Calculated properties

## rhombohedral Zr3ScO in No. 166
HSE06 results
DOS within ~0.4 eV of EF: 0.721 states/eV per atom

## tetragonal Ni7TaAs2 in No. 139, (100) surface, 7.3 Å film
HSE06 results
remark: doubtful: it includes the strain energy of another functional's geometry
surface energy σ: 1.60 J/m^2

## MgCN2 in F222
PBEsol results
V/N: 14.0 A^3/atom

## hexagonal MoTa2N3 in No. 187
PET-OMat-S (machine-learned potential) results
elastic tensor component C44: 169.0 GPa
ν (Hill average): 0.264
longitudinal wave velocity of the polycrystalline aggregate: 6.855 km s⁻¹
transverse wave speed cT in a polycrystalline solid: 3.880 km s⁻¹
θD^el: 583.1 K